First-principles data

At the r2SCAN+rVV10 level, non-polar orthorhombic (Pbcn) Hf0.75Zr0.25O2 with Sc on 12.5% of the cation sites and compensating vacancies on 3.12% of the O sites (stress-free, one quasi-random Hf21Zr7Sc4O62 cell) shows an average Bader charge per Sc atom of 2.11 e, an average Bader charge per Hf atom of 2.73 e, an average Bader charge per Zr atom of 2.70 e and an average Bader charge per O atom of -1.36 e. According to r2SCAN+rVV10, Sc:Hf0.25Zr0.75O2 in the antipolar Pbca phase, 6.25 cation% Sc, with compensating V_O on 1.56% of O sites (stress-free, Zr23Hf7Sc2O63 SQS supercell, one configuration) has an average Bader charge per Sc atom of 2.11 e, an average Bader charge per Zr atom of 2.69 e, an average Bader charge per Hf atom of 2.72 e and an average Bader charge per O atom of -1.35 e.